amorphous HfO2 with 6.7 F per nm², Ta atom (bonded to 5 Cl, and to F of the surface) of intact adsorbed TaCl5, coverage 0.84 per nm² by r2SCAN on r2SCAN+rVV10 geometries (remark: one small patch, and a learned potential made the glass; the surface is metastable, as it has a lower form) => net Bader charge of the tantalum atom in the ground state 2.60 e
bare Ta(110), surface Ta atom (bonded to 10 Ta, and to Cl of the adsorbate; 0.1 Å above the adsorbate-free surface's top heavy atom; one of 6 alike) beside the adsorbed product of the step TiCl3* → TiCl2* + Cl* (earlier: TiCl4 dissociates at its bond to Cl), coverage 0.81 per nm² by r2SCAN on r2SCAN+rVV10 geometries (remark: may be in another magnetic state; the product may have lower forms) => net Bader charge of the tantalum atom in the ground state 0.12 e, Q_Bader of Ta (final state, incl. core-hole charge) -0.60 e
an extra Ta atom in hydrogenated amorphous silicon nitride (SiN:H) with 20% H, charge 0, mean over cells' lowest sites by r²SCAN (remark: the glass is a bond-switching model) => Bader charge of Ta 2.13 e, total spin magnetic moment 1 μB
NbSi2 [No. 180], Ta diffusion by exchange with a vacancy, on Nb's site, paired with a vacancy of Nb by r²SCAN => Bader charge on Ta at the saddle point 0.91 e, μ(Ta) at the transition state 0 μB, saddle-point relaxation volume 3.0 Å^3, closest Ta-Si contact in the saddle-point configuration 2.56 Å, closest Ta-Nb contact in the saddle-point configuration 3.24 Å
bare cubic TaN(100), distorted, surface Ta atom (bonded to 5 N, and to Cl of the adsorbate; 0.7 Å below the adsorbate-free surface's top heavy atom; one of 2 alike) beside intact adsorbed MoCl5, coverage 0.65 per nm² by r2SCAN on r2SCAN+rVV10 geometries (remark: the thin slab distorts; the surface is metastable, as it has a lower form; may be in another magnetic state) => net Bader charge of the tantalum atom in the ground state 1.97 e, Q_Bader of Ta (final state, incl. core-hole charge) 1.47 e
Pd2Si [No. 189], Ta hopping between interstitial positions by r²SCAN => Bader charge on Ta at the saddle point 1.40 e, μ(Ta) at the transition state 0 μB, saddle-point relaxation volume 30.5 Å^3, closest Ta-Si contact in the saddle-point configuration 2.48 Å, closest Ta-Pd contact in the saddle-point configuration 2.51 Å
Si2Zr [No. 63], Ta diffusion by exchange with a vacancy, on Zr's site, paired with a vacancy of Zr, axes c < a < b by r²SCAN => Q_Bader(Ta), lowest-energy state 1.04 e, magnetic moment of Ta in the lowest-energy state 0 μB, relaxation volume in the lowest-energy state -15.0 Å^3, shortest Ta-Si distance in the lowest-energy state 2.62 Å
NNb [No. 187], Ta hopping between interstitial positions by r²SCAN => Q_Bader(Ta), lowest-energy state 1.80 e, magnetic moment of Ta in the lowest-energy state 0 μB, relaxation volume in the lowest-energy state 33.4 Å^3, shortest Ta-N distance in the lowest-energy state 2.11 Å